Calculated properties

With r²SCAN+rVV10, we obtain for the ligand transfer O* + BF3 → O-BF2* + F*, which hands F to a top Al atom (originally bonded to 3 O) on clean amorphous Al2O3 surface (1.11 nm² cell) (remark: one patch of a glass that a learned potential made) a length of the new F-Al bond in the product of 1.66 Å and a length of the new B-O bond in the product of 1.36 Å.